Simulation summary

[LAK] Ba2SrMg3O6 (space group C2): ΔE_mix vs. P3121 BaMgO2 and P3121 SrMgO2 = 4.043 meV/atom